ZnGa2SiN4 (I-42m), temperature: 300, grain: 20 / r²SCAN / κ$_{ph}$ ∥ c (300 K, BTE, r2SCAN): 73.78 W/(m·K)
PbTa2O6 (Pnma) / PBEsol / atomic volume: 13.3 Å³/atom
HgS (C2/c), temperature: 300 / r2SCAN+rVV10 / highest principal lattice thermal conductivity (LTC) at room temperature from an r2SCAN phonon BTE calculation: 2.71 W/(m·K) / isotopically pure average lattice thermal conductivity at room temperature (r2SCAN, BTE): 1.49 W/(m·K) / four-phonon contribution to the total scattering rate of heat-carrying phonons at room temperature (BTE, r2SCAN): 32.5 % / phonon MFP at 50% of cumulative κ$_{L}$ at room temperature from the Boltzmann transport equation with r2SCAN: 5.1 nm / lattice contribution to the thermal conductivity along a at room temperature (Boltzmann transport, r2SCAN functional): 1.12 W/(m·K) / κ$_{L}$ along b at room temperature (r2SCAN, phonon BTE): 0.98 W/(m·K)
rhombohedral KNbO$_{3}$ (R3m) / r2SCAN+rVV10 / computed band gap: 2.61 eV